Simulation summary

SrPdF6 (space group R-3, no. 148), neutral strontium interstitial, 32-atom host supercell; PBEsol; net spin moment of the cell 2 μB; largest spin moment on one atom 1.142 μB
Ca6NiRhCu2 (space group Pm, no. 6); PET-OMat-S (machine-learned potential); energy of formation -0.16 eV/atom
TaRh2Al (space group I4/mmm); HSE06; calculated band gap 0.00 eV
AgAlGeSe4 (space group I-4, no. 82), neutral silver-on-germanium antisite defect, 35-atom host supercell; PBEsol (remark: doubtful); net spin moment of the cell 0.416 μB; largest spin moment on one atom 0.042 μB
InAsS3, sheet; LDA; calculated widest gap near the Fermi level 1.026 eV; calculated gap between filled and empty levels 1.026 eV
BaV2O6 (space group C2/m), (010) surface, 5.6 Å film; PBEsol; calculated smallest direct gap 3.124 eV
Li2H6PtO6 (space group P-3, no. 147), lithium-site lead, 1 out of 6; rev-vdW-DF2 (remark: doubtful: the moment doesn't fit the electron count, so bands are partly filled on this k-mesh); net spin moment of the cell 0.552 μB; largest spin moment on one atom 0.094 μB
Cu6TaVTe8 (space group P-4m2, no. 115), neutral copper vacancy (site 1 of 3), 32-atom host supercell, chemical potentials taken from the elemental phases; PET-MAD-S 1.6 (machine-learned potential); defect formation energy 0.62 eV
AgMnSe2 (space group R3m, no. 160), (11-20) surface plane, 5.5 Å thick film; LDA (remark: not the ground state); net moment 0.98 μB/atom
GeSiO4 (space group P-42_1m, no. 113), neutral silicon vacancy, 24-atom host supercell, chemical potentials taken from the elemental phases; MS2 (remark: doubtful: it includes the strain energy of another functional's geometry); defect formation energy 14.48 eV
MgSc4AgZn2 (space group R-3m), Hg substituting for Ag, 25% Hg; r2SCAN; lattice constant a 4.831 Å; lattice constant c 23.72 Å; mean distance from the doped site to its 8 nearest neighbours 2.941 Å; change in volume per atom 0.526 %
ScRh2Ni (space group P4/mmm, no. 123), rhodium-site silver, 1 out of 16; HSE06; density of states within about 0.4 eV of the Fermi level 0.698 states/eV per atom